Calculated properties

tetragonal Ru2CrZr in P4/mmm, (110) surface, 8.9 Å thick layer
functional: GGA-PBEsol
work function φ: 4.29 eV